Computed values

r²SCAN+rVV10 predicts that a-HfSiOxNy (Hf:Si = 75:25, O:N = 84:16) (remark: a learned potential made the glass) has a Cahill-Pohl minimum thermal conductivity at 300 K of 0.90 W/(m K), a Cahill-Pohl minimum thermal conductivity at high temperature of 1.0 W/(m K), a longitudinal speed of sound of 4.73 km/s and a transverse speed of sound of 2.49 km/s.

a learned potential predicts that amorphous Si36Ta35La29 oxynitride with 23% N has a density of 5.834 g/cm³, a number density of 69.763 atoms/nm³ and a mean coordination of the cations of 5.527.